Simulation summary

[LAK] TiMnRhGe [F-43m], under biaxial strain of -0.8% in the (001) plane: volume = 13.5 Å^3/atom
[HISS] Lu2SbTe [C2/m]: volume = 27.8 Å^3/atom
[LDA] Au2AsPSe8 [C2]: volume = 24.4 Å^3/atom
[PBEsol] In4BiSb2Se [I-42m], +2% biaxial strain in the (100) plane: volume = 35.7 Å^3/atom